DFT results

formula, symmetry, system, functional, remark, result, observed
cubic SiCl4, "I-43m, cubic", at 0.5 GPa, PBEsol+D3(BJ), -, electron effective mass 3.40 m0, -
monoclinic VTaSi6C8, "Pm, monoclinic", +1.5% uniaxial strain along [100], r2SCAN, -, optical reflectivity at a wavelength of 589 nm 29.43 %; refractive index n (λ = 589 nm) 3.311; optical extinction coefficient at a wavelength of 589 nm 0.426; refractive index n (λ = 193 nm) 2.917; optical extinction coefficient at a wavelength of 193 nm 1.445, -
tetragonal Hg4PbS5, "I4/mmm, tetragonal", at 1 GPa, LDA, -, DOS near EF (about ±0.2 eV) 0.276 states/eV per atom, -
tetragonal Mn2ZrP2, "I4/mmm, tetragonal", -, BLYP, -, volume 14.0 Å^3/atom, -
orthorhombic Sc2Te3, "Fddd, orthorhombic", +3.6% shear strain between [100] and [001], HSE06, -, theoretical bandgap 0.66 eV, -
tetragonal GaTlCa2N2, "P4mm, tetragonal", -, HSE06, "doubtful: the k-mesh, or the interpolation on it, may be too coarse", DOS near EF (about ±0.2 eV) 0.105 states/eV per atom, -
tetragonal PdFeP, "P4/nmm, tetragonal", -, PET-OMat-S (machine-learned potential), -, modulus of rigidity (Hill average) 53.34 GPa; isotropic Young's modulus in the Voigt–Reuss–Hill (VRH) scheme 145.3 GPa; C11 258.5 GPa; C12 102.2 GPa; C13 138.4 GPa; C33 321.6 GPa, -
monoclinic Zn3Cd2SeSTe3, "Cm, monoclinic", -, PBEsol, -, configurational energy relative to the ordered Cm structure containing 67% unlike pairs -8.678 meV atom⁻¹, -
C24H18N6, P-1, at 0.5 GPa, r2SCAN+D3(BJ), without LO-TO splitting, maximum zone-center phonon frequency (no LO-TO splitting) 3296 1/cm, -
FeCoNi4Zn2C2, I4/mmm, -, r2SCAN, -, DOS near EF (about ±0.2 eV) 0.498 states/eV per atom; modulus of rigidity (Hill average) 98.03 GPa; isotropic Young's modulus in the Voigt–Reuss–Hill (VRH) scheme 257.0 GPa; C11 315.7 GPa; C12 215.2 GPa; C13 125.1 GPa, -
infinite-layer CuSrO2, -, -, r2SCAN, -, unit-cell edge length a 3.906 Å; lattice constant c 3.449 Å; calculated density 5.780 g/cm3; mean distance to the closest neighbouring atom 2.116 Å; shortest O–neighbor distance in the first coordination shell 1.953 Å; longest O bond length in the first coordination shell 1.953 Å, "a = 3.93, c = 3.43 Å (tetragonal); CuSrO2 (Cmcm): density 5.32 g/cm³ (single crystal, X-ray density)"
Fe5Ir, Cmmm, at 2.5 GPa, r2SCAN, -, magnetic moment 2.42 Bohr magnetons per atom, -